DFT results

According to AM05, Mo incorporated on the Mn sublattice (Mo_Mn) in MnNi2Zn [P4/mmm, tetragonal] (1 of 8 replaced) has a density of states within about 0.4 eV of the Fermi level of 0.620 states/eV per atom, a spin polarisation near the Fermi level of -13.95 %, a net spin moment of the cell of 33.02 μB and a largest spin moment on one atom of 3.473 μB.
According to PBEsol, SnGePb5Si [P222] (remark: doubtful: the cell and its end members may not have kept one structure) has an energy of mixing from SnGeSi6 and SnGePb6 in the P-42m structure of 84.39 meV/atom.